crystal	symmetry	theory	formation energy from the elements [eV/atom]
ThCr2Si2-type Ir2CeSi2	-	r2SCAN	-1.13
SnRh6Mn5	Immm	r2SCAN	-0.49
PbTlCs2Br6	P2_1/c	r²SCAN+rVV10	-1.36
LiAg2NpSe4	P2/m	r2SCAN	-0.87
CuNpO8Te2	P-1	r²SCAN+U+rVV10	-1.70
Al4NiSrSi2	P4/mmm	r2SCAN	-0.42
AlY	Cmcm	r2SCAN	-0.47
LuCmN2	R-3m	r2SCAN	-1.78
LiTlBiCl5	C2/c	r²SCAN+rVV10	-1.43
Zn2RhMg	I4/mmm	r2SCAN	-0.40
SnAu6Ag2	C2/m	r2SCAN	-0.02
AuPt2Sc2	P4/mbm	r2SCAN	-1.12
Zr4C3P	R-3m	r2SCAN	-1.12
In3Tl3GeBr8	R-3m	r²SCAN+rVV10	-0.72
AlIn3La3Ge2	P-62m	r2SCAN	-0.68
Sc11Ir4Al9	Cmmm	r2SCAN	-0.73
Pt2MgO6	P-31m	r2SCAN	-1.01
ordered Ta0.5Nb0.5Mo	Fm-3m	r2SCAN	-0.16
ULuF6	Fm-3m	r²SCAN+U	-4.08
ScAu2Al	P63/mmc	r2SCAN	-0.76
ordered Sr0.5Ca0.5YTe2	P2/m	r²SCAN+rVV10	-1.74
Sn(BF4)I	C2/m	r²SCAN+rVV10	-2.37
Al3MnZr2	R-3m	r2SCAN	-0.54
CsPTeSe3	C2/m	r²SCAN+rVV10	-0.55
ZnNa4As2	R-3m	r²SCAN+rVV10	-0.52
La2MgNbO6	R-3	r2SCAN	-3.33
Sr5CaAg2	Immm	r2SCAN	-0.10
V2TiCl6	C2/m	r²SCAN+U+rVV10	-1.71
K4Ni(N3)6·2H2O	P-1	r2SCAN	-0.20
Ga2Rh3Sc2	C2/m	r2SCAN	-0.91
Mn4YB4	P2/c	r2SCAN	-0.37
PbAg2CaCl8	P2/m	r²SCAN+rVV10	-1.29